regular Si-O bond near the interface of SiO2 on the polar faces of GaN, 1.3 Å into the amorphous SiO2 from interface 1, the Ga face, (0001), of GaN against SiO2, total charge 0, reaction: among the atoms of Si-O + H2, a step that breaks Ga-O and H-H and forms Ga-H and O-H / RPBE (remark: one path at one site in one model; a more direct path may be much lower; not checked against measurements) / forward barrier height: 2.47 eV / reverse activation energy: 2.35 eV
amorphous HfO<sub>2</sub> surface bearing 6.7 OH groups per nm², (cyclopentadienyl)trimethoxohafnium adsorbed on a full inhibitor layer of bis(dimethylamino)dimethylsilane (bound by SiMe2(NMe2)2 + H* → SiC4H12N* + C2H7N; 1.7 per nm²), A = 1.19 nm², P = 10 Pa / transition-state theory on rev-vdW-DF2//r2SCAN+rVV10 (remark: not checked against measurements; one patch of a glass that a learned potential made; with estimated vibrations) / base-10 logarithm of the equilibrium fractional coverage of the intact adsorbate at 250 °C, without reactions: -8.6
the reaction Al(EtCp)(CH3)2* → Al(EtCp)(CH3)* + CH3* on Al/Ir-terminated IrAl(110) / optB88-vdW//rev-vdW-DF2 (remark: this method puts whole depositions too far uphill) / ΔE<sub>rxn</sub> (species adsorbed separately): -0.31 eV
O-terminated TiN(111) (1 ML of O on the sites of the next N layer, with H on one third of the O atoms), surface Ti atom (bonded to 3 O, and to N of the adsorbate; 0.6 Å above the adsorbate-free surface's top heavy atom) beside intact adsorbed NH2, surface coverage 1.08 nm⁻² / PBEsol ΔSCF on r2SCAN+rVV10 geometries (remark: its lab check passed, but had no case like this; an idealized termination; its calibration, in a metal, may not carry over; at best metastable, as a reacted form is lower; a bond of the surface opens) / Ti 2p3/2 BE (vs. E<sub>F</sub>, one-point calibration to experiment): 455.76 eV
single ruthenium adatom at the Ti-substituted A step (square microfacet) of Ru(0001), Ti in every third edge site / r2SCAN+rVV10 (remark: the adatom is metastable, as it's lower once it enters or rearranges the surface; the slab's magnetism may be an artefact; the added element's arrangement is assumed) / total-energy difference, adatom at the base of the step minus adatom on the terrace: -1.228 eV
pair of neutral Mo and La atoms in vacuum, ΔE = E<sub>pair</sub> − ΣE_atom, lowest electronic state identified / scalar-relativistic MP2 (remark: not checked against measurements; far from CCSD(T), as second order isn't enough) / potential energy of interaction with the atoms 1.6 Å apart: 11.59 eV / potential energy of interaction with the atoms 1.8 Å apart: 0.436 eV / potential energy of interaction with the atoms 2 Å apart: -3.299 eV
decomposition of Si<sub>3</sub>H<sub>8</sub>* into SiH<sub>3</sub>SiH<sub>2</sub>SiH<sub>2</sub>* and H* over Si/Ti-terminated TiSi<sub>2</sub>(131) in the C54 phase (lattice constants ordered a < b < c) / rev-vdW-DF2 (remark: not checked against measurements; a bond is so stretched that an adsorbate may be little more than its pieces) / ΔE<sub>rxn</sub> (species adsorbed separately): -0.61 eV
gas-phase reaction TaCl5(NHMe2) → TaCl5 + HNMe2 / a collision-limit estimate on ωB97M(2)//PBE0-D3(BJ) (remark: not checked against measurements) / upper-limit estimate of log10(k<sub>∞</sub> / s⁻¹) at T = 200 °C: 4.0 / upper-limit estimate of log10(k<sub>∞</sub> / s⁻¹) at T = 300 °C: 6.5 / upper-limit estimate of log10(k<sub>∞</sub> / s⁻¹) at T = 400 °C: 8.3
ruthenium monoaluminide in Pm-3m, #221, unsupported (110) film with a thickness of 0.21 nm, made, 1 ML thick / RPBE on rescaled r2SCAN geometries / largest local magnetic moment on any atom: 1.36 μ_B / lowest signed atom-resolved magnetic moment (positive along the largest moment): -0.03 μ_B / sum of local magnetic moments per 2-atom cell: 1.33 μ_B
elemental silicon, complex formed by a substitutional boron impurity and a substitutional gallium impurity (B<sub>Si</sub>–Ga<sub>Si</sub>), charge -1, spin 1/2, about C3v symmetry, nucleus: Si with 4 Si at 2.36 to 2.37 Å, 5.77 Å from the atom with the most spin, mean of 3 alike / DD-PBE0 on HSE06 geometries (remark: probably depends on the cell's size) / Voronoi spin population of the atom: 0.009 electrons
Y adatom defect in free-standing monolayer MoSe<sub>2</sub> (2H phase) / dielectric-dependent range-separated hybrid r2SCAN (remark: a further charge may be stable) / charge state with the lowest formation energy at midgap E<sub>F</sub>: 1 e / highest accessible stable charge state q: 2 e / lowest stable charge state: 0.00 e
CF<sub>3</sub>C(O)CCO on the (111) surface of copper / optB88-vdW//rev-vdW-DF2 (remark: the same calculation in rev-vdW-DF2 missed its lab check) / ΔE<sub>form</sub> (ref. H<sub>2</sub>O(g), CH<sub>4</sub>(g), HF(g), H<sub>2</sub>(g)): 7.56 eV
conversion of surface-bound WO<sub>2</sub>Cl<sub>2</sub> and SiH<sub>3</sub> into surface-bound WO<sub>2</sub>Cl and SiH<sub>3</sub>Cl on W(110) / RPBE//rev-vdW-DF2 (remark: this method puts whole depositions too far uphill; a pose with a barely broken bond is lower) / ΔE<sub>rxn</sub> (species adsorbed separately): -0.23 eV
bare Al(100), recoil ejection of Al from the surface, kick 50° from the outward normal at a random open azimuth to the Al atom, which has 8 Al-Al bonds to the surface and is outermost, 1.27 nm² cell at 0 K, one trajectory after a recoil of 7.923 eV / r2SCAN molecular dynamics / restoring force F acting on the recoiling Al atom at 81.27 fs: 1.19 eV/Å / restoring force F acting on the recoiling Al atom at 98.91 fs: 0.95 eV/Å / restoring force F acting on the recoiling Al atom at 121.01 fs: 0.41 eV/Å
gas-phase dissociative ionization e⁻ + Mg(iPr)Cl → Mg(iPr) + Cl⁺ + 2 e⁻ / r2SCAN-D4//ωB97X-D3(BJ) (remark: not checked against measurements) / thermochemical threshold E<sub>th</sub>(0 K): 17.79 eV
α-quartz silicon(IV) oxide, complex formed by substitutional carbon on the oxygen site and substitutional nitrogen on the oxygen site (C<sub>O</sub>–N<sub>O</sub>), charge +1, C1 symmetry, local vibrational mode: the highest of 2, mainly a stretch of N-C / RPBE at r2SCAN's lattice (remark: its lab check passed, but had no case like this) / ω<sub>harm</sub>: 1372 1/cm